First-principles data

r²SCAN+rVV10 run on P₆Sn₂Sr₅ [No. 55] finished: cell volume per atom = 26.8 Å³ per atom
r²SCAN + spin-orbit coupling run on F₁₂Sb₂Sr [No. 2], electron transport finished: Seebeck coefficient (1e+18 cm⁻³ doping, 900 K) = -603 μV K⁻¹, Seebeck coefficient (1e+19 cm⁻³ doping, 900 K) = -406 μV K⁻¹, Seebeck coefficient (1e+20 cm⁻³ doping, 900 K) = -215 μV K⁻¹, Seebeck coefficient (1e+21 cm⁻³ doping, 900 K) = -63 μV K⁻¹